{"formula": "GaInZnO4", "sg": "R3m, no. 160", "case": "P dopant on an In site (PIn), ordered approximant, 1e20 defects/cc, each with charge +2, excl. free-carrier scattering, directional avg.", "xc": "HSE06 (partly with r²SCAN force constants) + T-matrix and Boltzmann transport", "remark": "the same calculation in r2SCAN missed its lab check on dopants that give free carriers; the defect's scattering is probably a little low; the real, disordered material conducts heat much less well; probably a little high, from the phonon mesh", "increase in inverse thermal conductivity at 300 K [m K/kW]": 13}